Simulation summary

Q: What does r2SCAN+rVV10 give for a neutral Ge atom on In's site in bare InSb(110) surface (lateral cell area of 1.80 nm²)?
A: The Bader charge of the Ge atom in the top atomic layer is -0.02 e, the Bader atomic charge of Ge in layer 2 is 0.07 e, the Bader partial charge on germanium in the 3rd atomic layer is 0.10 e, the QTAIM charge of the Ge atom in the fourth atomic layer is 0.12 e and the Bader charge of the Ge atom in the sixth atomic layer is 0.12 e.

Q: What does r²SCAN give for Ge_{Se} in Zn4SeS3 in P-43m, cubic (atomically ordered alloy) (remark: this charge state isn't settled)?
A: The Bader charge of the Ge atom in charge state +4 is 0.83 e, the Bader charge of the Ge atom in charge state +1 is -0.15 e, the Bader charge of the Ge atom in charge state 0 is -0.34 e, the Bader charge of the Ge atom in charge state -1 is -0.49 e and the Bader charge of the Ge atom in charge state -2 is -0.57 e.